First-principles data

Within hybrid DFT (HSE06), CaSn2Se3 in P-3m1 is found to have a hole mass (harmonic mean over directions) of 0.181 m_e.